First-principles data

formula, symmetry, system, theory, "nearest-neighbour Ru–Te distance, charge state -1 [Å]", magnitude of the Ru displacement from its lattice site for defect charge -1 [Å]
rhombohedral Sb2Te3, R-3m, Ru on Sb's site, r²SCAN+rVV10, 2.69, 0.27